The (010) surface plane of HfSiC₂ (space group Pmc2₁, orthorhombic) (film thickness 12.4 Å) was studied in LDA (remark: doubtful: it includes the strain energy of another functional's geometry), where its surface energy equals 2.38 J/m².

The (0001) surface plane of Ni₃Cu₂Al (space group P-3m1, trigonal) (film thickness 6.2 Å) was studied in r2SCAN+rVV10, where its surface energy equals 2.39 J/m².

The (110) surface plane of MgScRhZn (space group F-43m, cubic) (film thickness 6.8 Å) was studied in MACE-MPA-0 (machine-learned potential), where its surface energy equals 1.09 J/m².

Within PBEsol, the (10-11) surface of KRuO3 (space group R-3m) (4.5 Å film) is found to have a surface energy of 0.46 J/m².

The (11-20) surface plane of BaSrPdAl (space group R3m, rhombohedral) (film thickness 6.6 Å) was studied in HSE06 (remark: doubtful: it includes the strain energy of another functional's geometry), where its surface energy equals 0.54 J/m².

The (11-20) surface of CuIrS2 (space group R-3m) (3.6 Å film) was studied in HSE12s (remark: doubtful: it includes the strain energy of another functional's geometry), where its surface energy equals 1.08 J/m².

The (110) surface plane of Nb₃Rh (space group Fm-3m, cubic) (film thickness 9.0 Å) was studied in BEEF-vdW (remark: doubtful: it includes the strain energy of another functional's geometry), where its surface energy equals 2.30 J/m².

The (100) surface of NiNbGe2 (space group P4/nmm) (11.0 Å film) was studied in HSE06 (remark: doubtful: it includes the strain energy of another functional's geometry), where its surface energy equals 2.08 J/m².

Within r2SCAN, the (010) surface plane of Ca₂ZrSnS₆ (space group P2₁/c, monoclinic) (film thickness 14.0 Å) (remark: doubtful: it includes the strain energy of another functional's geometry) is found to have a surface energy of 0.59 J/m².

The (001) surface plane of PdCu₂ (space group I4/mmm, tetragonal) (film thickness 17.8 Å) was studied in HSE06 (remark: doubtful: it includes the strain energy of another functional's geometry), where its surface energy equals 1.44 J/m².

The (11-20) surface plane of Sc₂O (space group P-3m1, trigonal) (film thickness 8.0 Å) was studied in LDA (remark: doubtful: it includes the strain energy of another functional's geometry), where its surface energy equals 1.63 J/m².

The (100) surface plane of CaBi₂F₈ (space group I4/mmm, tetragonal) (film thickness 8.4 Å) was studied in r2SCAN, where its surface energy equals 0.37 J/m².

The (100) surface plane of Rb₂PdH₄ (space group P4₂/mnm, tetragonal) (film thickness 14.5 Å) was studied in r2SCAN, where its surface energy equals 0.21 J/m².

Within MEAM (force field), the (11-20) surface plane of PdNi (space group P3m1, trigonal) (film thickness 6.6 Å) is found to have a surface energy of 1.64 J/m².

Within HSE06, the (110) surface plane of MgSc₅Ni₄ (space group P4/mmm, tetragonal) (film thickness 8.9 Å) (remark: doubtful: it includes the strain energy of another functional's geometry) is found to have a surface energy of 1.26 J/m².

Within PBEsol, the (101) surface plane of Ta₄CoP (space group P4/mcc, tetragonal) (film thickness 5.7 Å) is found to have a surface energy of 2.82 J/m².